crystal & symmetry & case & method & remark & substitution energy [eV] \\
\hline
TaS$_2$ (tantalum disulfide) & R$\bar{3}$m & Sn substitutional on Ta, 1 of 8 replaced & DFT-r2SCAN & doubtful: it includes the strain energy of another functional's geometry & 3.15 \\